Calculated properties

Calculations on Ni substituting for Nb in KNbO3 (P4mm) (16.7% Ni) with DFT (r2SCAN) yield a cell parameter a of 3.961 angstrom, a c lattice constant of 3.951 angstrom, a ⟨d⟩ from the doped site to its 6 NNs of 1.932 angstrom and a relative change in volume per atom of -4.477 %. With rVV10, we obtain for a 2D sheet of F8Ge2Sn (C2/m) (2-layer stack) a hole eff. mass (directional harmonic avg.) of 2.097 m_e. With DFT (r2SCAN), we obtain for Pt at the Ag position (site 3 of 4) in Ag7Pd3 (P-1) (1 in every 21 substituted) a substitutional energy of 0.06 eV. Calculations on a 2D sheet of F6InScSn (P3) (1-layer) with DFT (LDA) (remark: doubtful) yield an IP of 8.11 eV. With TPSS, we obtain for Ge at the Sn position in PtRuScSn (I-4m2) (1 in every 8 substituted) (remark: doubtful: it includes the strain energy of another functional's geometry) a substitutional energy of 0.26 eV. Calculations on Pd at the Al position in zinc-blende AlN (1 in every 27 substituted) with DFT (r2SCAN) yield a total spin moment per cell of 3 μB and a largest single-site spin moment (m_max) of 1.099 μB. With DFT (r2SCAN), we obtain for Ag at the Ta position in BTa (Cmcm) (1 in every 14 substituted) a cell parameter a of 3.299 angstrom, a lattice constant b of 8.720 angstrom, a c lattice constant of 3.144 angstrom, a ⟨d⟩ from the doped site to its 7 NNs of 2.504 angstrom and a relative change in volume per atom of 0.434 %. With PET-OMAD-S (machine-learned potential), we obtain for Mg2Pb4S5Sn2Te3 (P1) a shear sound speed (polycrystalline) of 1.588 km s⁻¹ and a Debye temperature from elastic wave velocities of 175.6 K. With DFT (r2SCAN), we obtain for Cr at the Ta position in TaTe4 (Cccm) (1 in every 8 substituted) a calculated E_LUMO − E_HOMO of 0.000 eV. Calculations on Fe5Mn3 (R-3m) with MEAM (force field) (remark: not the ground state) yield a frequency of the lowest Γ-point optical mode (negative values denote imaginary frequencies) of 40.14 1/cm. Calculations on the (0 1 0) facet of Hf3N6TaTi2 (C2/m) (14.0 Å thick film) with HISS yield a WF of 2.98 eV. With r2SCAN+D3(BJ), we obtain for the (1 1 0) facet of Nb4RhTi4 (I4/mmm) (13.6 Å thick film) a calculated bandgap energy of 0.00 eV. Calculations on a neutral Pt-on-Ga antisite in CaScPt2Ga2 (P-3m1) (36-atom cell) with HISS yield a N(E) within ~0.4 eV of EF of 0.425 states/eV per atom. With hybrid DFT (HSE06), we obtain for a neutral Ti-site vacancy in BiPdTi6 (Pm-3) (pure-element reservoirs, 32-atom supercell) (remark: doubtful: it includes the strain energy of another functional's geometry) a defect formation enthalpy ΔHf of 2.28 eV. With DFT-PBEsol, we obtain for Ge at the Si position (next to 5 Ni and 4 Pt) in Ni3PtSi2 (P4mm) (1 in every 8 substituted) a substitutional energy of 0.81 eV. Calculations on NiPt5Al2 (I4/mmm) with hybrid DFT (HSE06) yield a magnetic moment per atom of 0.22 μ_B/atom.